Task: estimate the r2SCAN molecular dynamics result for the recoil ejection of HfF5 from the surface of rearranged form of amorphous HfO2 with F, then modified (added HF: 6.7 per nm²) (kick along the outward normal to the group HfF5 as a whole with ligands that it shared with its neighbours, which has 2 Hf-F and 3 F-Hf bonds to the surface and whose Hf lies 1.62 Å below the highest atom, 1.19 nm² cell at 0 K) (remark: not checked against measurements; it probably comes clear as an ion, and the cost of making it neutral is counted; may be off, as the trajectory didn't conserve energy well; a learned potential made the glass; the threshold for a recoil of one of its atoms alone could be quite different).
Answer: threshold recoil energy 12.7 eV and ratio of the threshold recoil energy to the frozen-atom removal energy 1.00